DFT results

When the (010) face of CsCuAs [C2/m] (6.2 Å film) is calculated with DFT-PBEsol, the γ_surf is 0.5 J/m².

We ran DFT-PBEsol on the (100) face of Mn₂FeCo [I4̄m2] (6.9 Å film) (remark: doubtful) and found that its γ_surf is 3.6 J/m².

When the (311) face of fluorite-type PtSn₂ (5.8 Å film) is calculated with DFT (LDA) (remark: doubtful: it includes the strain energy of another functional's geometry), the γ_surf is 1.1 J/m².

When the (101̄0) face of CaAu₂In [P6₃/mmc] (8.1 Å film) is calculated with optB88-vdW (remark: doubtful: it includes the strain energy of another functional's geometry), the γ_surf is 1.1 J/m².